According to DFT-r2SCAN, a Ga atom (neighbours O at 1.90, 1.94, 1.98 and 1.98 Å; H at 1.61 Å; nearest metal In at 2.97 Å; 1.61 Å from the defect) at an O vacancy holding one H (charge -1; as H on metal; the missing O was bonded to 2 In, 1 Ga and 1 Zn; nearest metals In at 2.1 Å, Ga at 2.1 Å, Zn at 2.2 Å, In at 2.3 Å and Zn at 3.3 Å) in a-InGaZnO<sub>4</sub> (remark: such values missed their lab check; a learned potential made the glass; it may ionize in a larger cell; metals trap two of the electrons, and in HSE06 such forms are almost never as stable as charge +1) has a ⁷¹Ga quadrupolar coupling constant C_Q of 13.9 MHz and a quadrupolar asymmetry of 0.69.